Computed values

Within PET-OMAD-S (machine-learned potential), Ga4P2AsSb (space group #8) is found to have a ΔHf of -0.3 eV per atom. Within PBE, Ti3AlC (space group #221) (remark: doubtful: it includes the strain energy of another functional's geometry) is found to have a ΔHf of -0.6 eV per atom. Within WC, NaInSe2 (space group I-42d) (remark: doubtful: it includes the strain energy of another functional's geometry) is found to have a ΔHf of -0.8 eV per atom. FeCoPtNi (space group Pmmm) was studied in BLYP, where its ΔHf equals -0.1 eV per atom. CuPt-ordered In2AsSb (space group R3m) was studied in revTPSS (remark: doubtful: it includes the strain energy of another functional's geometry), where its ΔHf equals -0.1 eV per atom. Within LAK, ZrPtSi2 (space group #31) (remark: doubtful: it includes the strain energy of another functional's geometry) is found to have a ΔHf of -0.6 eV per atom. A sheet of BN was studied in r²SCAN+rVV10, where its ΔHf equals -1.4 eV per atom. Within PBEsol, GaAlSbAs (space group Cm) (2 + 2 superlattice) is found to have a ΔHf of -0.2 eV per atom. AlBN2 (space group #156) was studied in PBEsol, where its ΔHf equals -1.1 eV per atom. Cu6GaSn (space group P-6m2) (1 + 1 superlattice) was studied in PBE, where its ΔHf equals 0.0 eV per atom. Ta4NbVN6 (space group P-6) (2 + 2 superlattice) was studied in PBEsol, where its ΔHf equals -1.3 eV per atom. Within r²SCAN+rVV10, V2SSeTe2 (space group P3m1) (remark: doubtful: it includes the strain energy of another functional's geometry) is found to have a ΔHf of -0.7 eV per atom. Within r²SCAN, WGeSi (space group #65) is found to have a ΔHf of -0.1 eV per atom. Within LAK, CsSnBrI2 perovskite (space group #123) (remark: doubtful: it includes the strain energy of another functional's geometry) is found to have a ΔHf of -1.3 eV per atom. Within PBE, ordered Ta0.5Nb0.5C (space group #51) is found to have a ΔHf of -0.5 eV per atom. Within PBE, ordered Mo0.5W0.5Si2 (space group #59) (2 + 2 superlattice) is found to have a ΔHf of -0.4 eV per atom.